DFT results

Calculations on an O atom (neighbours Ga at 1.90 Å (which has 4 O), In at 2.09 Å (5 O), In at 2.22 Å (6 O), In at 2.43 Å (6 O); 2.0 Å from the defect) at an O vacancy (charge +2; the missing O was bonded to 2 In and 1 Ga; nearest metals Ga at 1.7 Å, In at 2.1 Å, In at 2.3 Å, In at 3.2 Å and Ga at 3.3 Å) in amorphous InGaZnO_x (In/Ga/Zn molar ratio 3/1/1) with r2SCAN with a full core hole (remark: such values missed their lab check; a learned potential made the glass) yield a defect-induced shift of the same atom's O K-edge onset of 0.69 eV and an E_centroid(with defect) − E_centroid(without defect) for the same atom's O K-edge absorption of 0.02 eV.
Calculations on the reaction Zn* + 2 F* + SiBr4(g) → ZnFBr(g) + SiFBr3(g) at the added Zn atom (originally bonded to 5 F) on ZnF2(110) carrying one additional ZnF2 formula unit (1.65 nm² cell) with RPBE//r2SCAN+rVV10 (remark: r2SCAN+rVV10 missed its lab check on which materials etch) yield an overall energy of reaction per atom etched of -0.53 eV.